DFT results

Compound, Space group, System, Method, Result
CuAlSi, "P6_3/mmc, No. 194", -, G0W0 from r²SCAN, G0W0 electron lifetime at 2 eV 9.9 fs; inelastic mean free path (IMFP) of 2 eV electrons from G₀W₀ 11.1 nm; inelastic mean free path (IMFP) of 5 eV electrons from G₀W₀ 3.1 nm; G0W0 hole lifetime at 2 eV 11.9 fs; hole IMFP at 2 eV (G0W0) 10.2 nm
CaCu4Si3, "P4/mmm, No. 123", -, G0W0 from r²SCAN, G0W0 electron lifetime at 2 eV 8.0 fs; inelastic mean free path (IMFP) of 2 eV electrons from G₀W₀ 5.3 nm; inelastic mean free path (IMFP) of 5 eV electrons from G₀W₀ 2.0 nm; G0W0 hole lifetime at 2 eV 6.8 fs; hole IMFP at 2 eV (G0W0) 2.7 nm
D03 tricopper antimonide, -, -, G0W0 from r²SCAN, G0W0 electron lifetime at 2 eV 12.4 fs; inelastic mean free path (IMFP) of 2 eV electrons from G₀W₀ 13.5 nm; inelastic mean free path (IMFP) of 5 eV electrons from G₀W₀ 3.5 nm; G0W0 hole lifetime at 2 eV 16.2 fs; hole IMFP at 2 eV (G0W0) 10.0 nm
Lu5CN4, "I4/m, No. 87", start: r²SCAN, G0W0 from r²SCAN, G0W0 electron lifetime at 2 eV 8.6 fs; inelastic mean free path (IMFP) of 2 eV electrons from G₀W₀ 7.9 nm; G0W0 hole lifetime at 2 eV 3.8 fs; hole IMFP at 2 eV (G0W0) 0.8 nm; inelastic mean free path (IMFP) of 5 eV electrons from G₀W₀ 2.6 nm
Cu3SeS2, "P-3m1, No. 164", -, G0W0 from r²SCAN, G0W0 electron lifetime at 2 eV 8.0 fs; inelastic mean free path (IMFP) of 2 eV electrons from G₀W₀ 1.4 nm; inelastic mean free path (IMFP) of 5 eV electrons from G₀W₀ 1.4 nm; G0W0 hole lifetime at 2 eV 2.2 fs; hole IMFP at 2 eV (G0W0) 0.2 nm
CuTe3, "Im-3m, No. 229", -, G0W0 from r²SCAN, G0W0 electron lifetime at 2 eV 8.5 fs; inelastic mean free path (IMFP) of 2 eV electrons from G₀W₀ 10.5 nm; inelastic mean free path (IMFP) of 5 eV electrons from G₀W₀ 3.8 nm; G0W0 hole lifetime at 2 eV 3.3 fs; hole IMFP at 2 eV (G0W0) 0.6 nm
barium disilicide, "P6/mmm, No. 191", -, G0W0 from r²SCAN, G0W0 electron lifetime at 2 eV 5.2 fs; inelastic mean free path (IMFP) of 2 eV electrons from G₀W₀ 4.7 nm; inelastic mean free path (IMFP) of 5 eV electrons from G₀W₀ 1.4 nm; G0W0 hole lifetime at 2 eV 4.7 fs; hole IMFP at 2 eV (G0W0) 2.2 nm
Pt3Bi2S2, "I2_13, No. 199", -, G0W0 from r²SCAN, G0W0 electron lifetime at 2 eV 9.8 fs; inelastic mean free path (IMFP) of 2 eV electrons from G₀W₀ 2.9 nm; inelastic mean free path (IMFP) of 5 eV electrons from G₀W₀ 1.8 nm; G0W0 hole lifetime at 2 eV 10.9 fs; hole IMFP at 2 eV (G0W0) 1.7 nm
PbBi3, "C2/m, No. 12", start: r²SCAN, G0W0 from r²SCAN, G0W0 electron lifetime at 2 eV 13.3 fs; inelastic mean free path (IMFP) of 2 eV electrons from G₀W₀ 12.1 nm; G0W0 hole lifetime at 2 eV 8.0 fs; hole IMFP at 2 eV (G0W0) 6.0 nm; inelastic mean free path (IMFP) of 5 eV electrons from G₀W₀ 1.5 nm
V2ZnC, "P6_3/mmc, No. 194", -, G0W0 from r²SCAN, G0W0 electron lifetime at 2 eV 4.0 fs; inelastic mean free path (IMFP) of 2 eV electrons from G₀W₀ 0.7 nm; inelastic mean free path (IMFP) of 5 eV electrons from G₀W₀ 0.4 nm; G0W0 hole lifetime at 2 eV 4.0 fs; hole IMFP at 2 eV (G0W0) 1.0 nm
Ge3Sb4, "R-3m, No. 166", start: r²SCAN, G0W0 from r²SCAN, G0W0 electron lifetime at 2 eV 10.2 fs; inelastic mean free path (IMFP) of 2 eV electrons from G₀W₀ 15.2 nm; G0W0 hole lifetime at 2 eV 8.1 fs; hole IMFP at 2 eV (G0W0) 8.5 nm; inelastic mean free path (IMFP) of 5 eV electrons from G₀W₀ 2.6 nm
HfI, "P4/nmm, No. 129", start: r²SCAN, G0W0 from r²SCAN, G0W0 electron lifetime at 2 eV 2.8 fs; inelastic mean free path (IMFP) of 2 eV electrons from G₀W₀ 1.0 nm; G0W0 hole lifetime at 2 eV 3.5 fs; hole IMFP at 2 eV (G0W0) 1.0 nm; inelastic mean free path (IMFP) of 5 eV electrons from G₀W₀ 0.4 nm